Computed values

At the r2SCAN+SOC level, Hg2ZnAu2Y2 [Cm] (remark: doubtful: it includes the strain energy of another functional's geometry) shows an energy relative to the composition-weighted average of Y2Au2Zn3 and Y2Au2Hg3 in their C2/m forms of -11.54 meV/atom.